Compound	Space group	System	Functional	Result
YRu2Ga2C	P4/mmm	neutral Ga vacancy, 24-atom cell	HSE06 hybrid DFT	average DOS within approximately ±0.4 eV of the Fermi level 0.300 states/eV per atom
rhombohedral Pt<sub>2</sub>CuIn<sub>4</sub>	R-3m	point defect Ag<sub>Pt</sub>, substitution level 1/8	HSE06 hybrid DFT	average DOS within approximately ±0.4 eV of the Fermi level 0.377 states/eV per atom
Sc2Au3In	P-3m1	neutral Au-on-In antisite, 36-atom cell	r2SCAN meta-GGA	average DOS within approximately ±0.4 eV of the Fermi level 0.487 states/eV per atom
triclinic La<sub>6</sub>IrP<sub>2</sub>Se<sub>3</sub>	P-1	-	HSE06 hybrid DFT	average DOS within approximately ±0.4 eV of the Fermi level 0.433 states/eV per atom
trigonal ordered Hf<sub>0.25</sub>Zr<sub>0.75</sub>Sb<sub>0.5</sub>As<sub>0.5</sub>	P3m1	-	HSE12	average DOS within approximately ±0.4 eV of the Fermi level 0.218 states/eV per atom
TiNi2Ga	P4/mmm	neutral Ni-on-Ti antisite, 32-atom cell	GGA-PBEsol	average DOS within approximately ±0.4 eV of the Fermi level 0.748 states/eV per atom
trigonal Sc<sub>9</sub>Al<sub>3</sub>O<sub>2</sub>	P-3m1	point defect Sn<sub>Al</sub> (site 1 of 2), substitution level 1/6	vdW-DF3-opt2	average DOS within approximately ±0.4 eV of the Fermi level 0.886 states/eV per atom
cubic MnGa<sub>12</sub>	Im-3	-	r2SCAN meta-GGA	average DOS within approximately ±0.4 eV of the Fermi level 0.383 states/eV per atom; spin polarization near the Fermi level -16.70 %; largest local magnetic moment (spin contribution) 3.493 Bohr magnetons